Simulation summary

Task: estimate the r2SCAN result for a fluorine–aluminum defect pair (F<sub>i</sub>–Al<sub>Zn</sub>) in GaInO<sub>4</sub>Zn (space group P2/m) (Ga/Zn row ordering, q = 0).
Answer: Bader charge of O (one atom 2.8 Å from the defect's centre) -1.43 e, Bader charge of Zn (one atom 2.9 Å from the defect's centre) 1.35 e, Bader charge of O (mean over 3 atoms 3.2 Å from the defect's centre) -1.30 e, Bader charge of O (one atom 3.3 Å from the defect's centre) -1.27 e, Bader charge of O (one atom 3.4 Å from the defect's centre) -1.30 e and Bader charge of Ga (one atom 3.5 Å from the defect's centre) 1.92 e

Task: estimate the B2GP-PLYP-D3(BJ)//ωB97X-D3(BJ) result for gaseous SnMe3 (name: trimethyltin) (remark: not checked against measurements).
Answer: vertical ionization energy 7.17 eV, adiabatic ionization energy 6.29 eV, vertical electron affinity 0.90 eV, adiabatic electron affinity 1.56 eV and anion vertical detachment energy 1.96 eV

Task: estimate the ωB97X-D3(BJ) result for gaseous MoO(OSi(NH2)3)(OH)Br2.
Answer: dipole moment 5.99 D

Task: estimate the HSE06+rVV10 on r2SCAN+rVV10 geometries result for one Re atom on free-standing graphene with a single C vacancy whose 3 rim atoms are replaced by N (remark: the same calculation in r2SCAN+rVV10 missed its lab check; a second code binds it more weakly; a lower state that displaces an atom of the sheet isn't counted).
Answer: binding energy (at its deepest site, against the free atom, positive if bound) 4.06 eV

Task: estimate the DD-PBE0 + transition-state theory with r2SCAN prefactors result for a-In-Ga-Zn-O (In:Ga:Zn = 10:1:1) containing an H_i defect (177-atom supercell, sample 6) (remark: a learned potential made the glass; the activation energy is too high, to judge by measurements).
Answer: activation energy of the defect's diffusivity (charge +1, 100 to 400 °C) 1.21 eV and log10 of the diffusivity's Arrhenius prefactor in cm²/s (charge +1, 100 to 400 °C) -1.3

Task: estimate the r2SCAN+rVV10 result for Cl_S in free-standing monolayer 2H-WS<sub>2</sub> under 2% biaxial compressive strain.
Answer: most stable charge with Fermi level in mid gap 1 e

Q: What does transition-state theory on CCSD(T)//PBE0-D3(BJ) give for the gas-phase reaction Hf(NMe2)4 + NH3 → Hf(NH2)(NMe2)3 + HNMe2 (remark: not checked against measurements; the barrier from the reactants' complex may be much higher)?
A: The log10 of the rate per molecule in s⁻¹ under 100 Pa of the co-reactant (200 °C) is 0.1, the log10 of the rate per molecule in s⁻¹ under 100 Pa of the co-reactant (300 °C) is 0.4 and the log10 of the rate per molecule in s⁻¹ under 100 Pa of the co-reactant (400 °C) is 0.7.

Q: What does transition-state theory on optB88-vdW//r2SCAN+rVV10 give for MoO2Cl2 adsorbed on a full inhibitor layer of CF3C2H4SH (bound by CF3C2H4SH + NH2* → C3H4SF3* + NH3; 3.4 per nm²), less one molecule per cell, on amorphous Si3N4 with 4.3 NH2 and 4.3 NH per nm² (1.16 nm² cell, gas at 10 Pa) (remark: not checked against measurements; one patch of a glass that a learned potential made; the reference layer relaxed to a lower form; the slab has a lower form; with estimated vibrations)?
A: The log10 of the equilibrium fractional coverage by the intact molecule, ignoring reactions (400 °C) is -7.3.

Q: What does HSE06 give for near-interfacial V_O (H added) in Si<sub>4</sub>O<sub>5</sub>N<sub>2</sub>/Si(001) (distance from interface 1 into the amorphous Si<sub>4</sub>O<sub>5</sub>N<sub>2</sub>: 0.3 Å) (remark: one site in one model; this method missed its lab check)?
A: The isotropic Si-29 hyperfine coupling of the atom with the most spin (charge state 0) is -282.7 MHz.

Q: What does one-shot HSE06 on r2SCAN+rVV10 orbitals and geometries give for an unsupported 10-cation-layer Hf<sub>0.5</sub>Zr<sub>0.5</sub>O<sub>2</sub> (111) slab cleaved from the monoclinic P21/c phase (interleaved Hf and Zr atomic planes, adsorbate-free) (remark: not checked against measurements; the k-mesh can miss a band edge)?
A: The ionisation energy (face with the higher vacuum level) is 7.92 eV, the ionisation energy (face with the lower vacuum level) is 7.87 eV, the electron affinity (face with the higher vacuum level) is 2.58 eV, the electron affinity (face with the lower vacuum level) is 2.53 eV and the calculated band gap (counting any surface states) is 5.34 eV.

Q: What does HSE06 (partly with r2SCAN force constants) + T-matrix and Boltzmann transport give for substitutional sulfur (S<sub>Si</sub>) in diamond cubic Si (space group Fd-3m) (charge state +2, free-carrier scattering neglected, defect concentration 1 × 10²⁰ cm⁻³) (remark: the same calculation in r2SCAN missed its lab check on dopants that give free carriers; from a small supercell, whose images affect the defect strongly)?
A: The lattice thermal conductivity at 200 K is 220 W/(m K), the lattice thermal conductivity at 400 K is 97.6 W/(m K) and the lattice thermal conductivity at 600 K is 63.3 W/(m K).

Task: estimate the r2SCAN+rVV10 result for the reaction MoCl5 → MoCl4* + Cl* at a full inhibitor layer of tris(dimethylamino)(methyl)silane (bound by SiMe(NMe2)3 → SiC5H15N2* + C2H6N*; 1.3 per nm²) on pristine W(110) (A = 1.48 nm² per cell) (remark: the inhibitors move aside, over an unknown barrier).
Answer: Bader charge of the reacting Mo atom at the transition state 0.87 e and Bader charge of the reacting Cl atom at the transition state -0.63 e

Q: What does r2SCAN-D4/SMD//B3LYP-D4 give for the aqueous cleavage of the Si-H bond of Si(OH)3-H by HF2⁻ (3 further explicit waters, etchant at 1 mol/L, associative path) (remark: this method missed its lab check; the change with temperature is unreliable)?
A: The log10 of the Eyring rate per bond in s⁻¹ (80 °C, 1 mol/L of etchant) is 5.9.

Q: What does ωB97M-V//ωB97X-D3(BJ) give for the gas-phase fragmentation [AlH<sub>2</sub>(AsH<sub>3</sub>)]⁺ → [AlH<sub>2</sub>]⁺ + AsH<sub>3</sub> (remark: not checked against measurements)?
A: The dissociation energy at 0 K is 1.53 eV.

Task: estimate the ωB97X-D3(BJ) result for gaseous Co(NH2NH)Cp.
Answer: dipole moment 3.24 D

Q: What does r2SCAN+rVV10 give for a gain peak (mostly the O-H stretch of weakly hydrogen-bonded OH bonded to Si) in the infrared difference spectrum (after less before, reacting groups only, field normal to the surface, 20 cm-1 line width) of the step O-H* + Si2Cl6 → O-Si(SiCl3)Cl2* + HCl (SiCl3 = trichlorosilyl) on amorphous SiO2 with 4.1 OH per nm² (1.5 nm² cell) (remark: such values missed their lab check in r2SCAN+rVV10; one small patch, and a learned potential made the glass; the product may have lower forms)?
A: The harmonic wavenumber is 3712 cm-1.

Task: estimate the r2SCAN result for an In atom (bonded to 5 O; 2.88 Å from the defect) at an O vacancy holding one H (charge +1; as H on metal; the missing O was bonded to 3 In; nearest metals In at 2.1 Å, In at 2.2 Å, In at 2.9 Å, In at 3.5 Å and Zn at 3.6 Å) in a-In-Zn-O (cation ratio In:Zn = 1:5) (remark: such values missed their lab check, which had only other elements; a learned potential made the glass).
Answer: quadrupole coupling C_Q of ¹¹⁵In 270 MHz and field-gradient asymmetry η 0.34

Q: What does HSE06 on r2SCAN+rVV10 geometries give for anatase-type TiO<sub>2</sub> with Ti-site co-doping by 1 Be and 1 W per 8 formula units (most stable arrangement identified, P1 cell fully relaxed at 0 GPa) (remark: not checked against measurements)?
A: The calculated band gap is 3.70 eV.

Q: What does ωB97M-V//PBE0-D3(BJ) give for the gas-phase reaction IrCp(C2H4)(CO) → IrCp(C2H4) + CO (remark: not checked against measurements)?
A: The bond dissociation enthalpy at 298 K is 239.3 kJ/mol, the Gibbs energy of reaction at 298 K and 1 bar is 192 kJ/mol, the Gibbs energy of reaction at 500 K and 1 bar is 159 kJ/mol and the Gibbs energy of reaction at 700 K and 1 bar is 127 kJ/mol.

Q: What does LAK on r2SCAN geometries give for an O atom (neighbours Ga at 1.82 Å (which has 3 O), Ga at 1.88 Å (4 O), Zn at 2.04 Å (4 O); 3.07 Å from the defect) at an O vacancy (charge +1; the missing O was bonded to 2 Ga and 1 Zn; nearest metals Ga at 1.9 Å, Zn at 2.2 Å, Ga at 2.9 Å, Ga at 3.0 Å and Ga at 3.6 Å) in a-Ga-Zn-O (cation ratio Ga:Zn = 1:1) (remark: a learned potential made the glass; this form is never the stable one in HSE06)?
A: The net s spin on the atom (in its PAW sphere) is 0.006 electrons and the net p spin on the atom (in its PAW sphere) is 0.084 electrons.

Task: estimate the scalar-relativistic PBE0 result for a pair of neutral Ti and Cd atoms in vacuum (lowest electronic state found, relative to the separated-atom limit) (remark: not checked against measurements).
Answer: interaction energy (0.3 Å apart) 7053.0 eV, interaction energy (0.35 Å apart) 4744.9 eV, interaction energy (0.4 Å apart) 3322.0 eV, interaction energy (0.45 Å apart) 2397.8 eV, interaction energy (0.5 Å apart) 1779.4 eV and interaction energy (0.6 Å apart) 1011.6 eV

Q: What does r2SCAN molecular dynamics give for one impact of a neutral 25 eV Ar atom on Si0.5Ge0.5(100)-(2×1), with one Cl on each dimer atom (incident along the normal, aimed at a point 0.1 Å from the middle of the widest gap between the top atoms, on a line that passes 1.85 Å from Ge 1.2 Å below the top and 0.23 Å from Ge 2.5 Å below the top, slab at 0 K, depths below the host's highest atom, negative above it) (remark: one trajectory, not a mean)?
A: The depth of the projectile (at 1.2 fs) is -4.56 Å, the depth of the projectile (at 7.1 fs) is -3.91 Å, the depth of the projectile (at 13 fs) is -3.26 Å, the depth of the projectile (at 19 fs) is -2.61 Å, the depth of the projectile (at 25 fs) is -1.96 Å and the depth of the projectile (at 31.1 fs) is -1.31 Å.

Q: What does ωB97M-V//ωB97X-D3(BJ) give for gaseous Zn(NSi2H6) (name: (disilylamido)zinc) (remark: not checked against measurements)?
A: The adiabatic ionization energy is 8.15 eV.

Q: What does harmonic transition-state theory on optB88-vdW//rev-vdW-DF2 give for the reaction Mo(CH3NCH2)(N(CH3)2)3* → Mo(N(CH3)2)3* + CH3NCH2* on Mo/N-terminated β-Mo2N(001) (remark: the same calculation in rev-vdW-DF2 missed its lab check on barriers)?
A: The log10 of the forward rate constant in s⁻¹ (200 °C) is 7.8, the log10 of the forward rate constant in s⁻¹ (300 °C) is 8.7, the log10 of the forward rate constant in s⁻¹ (400 °C) is 9.3 and the log10 of the backward rate constant in s⁻¹ (300 °C, per site at unit coverages) is -5.9.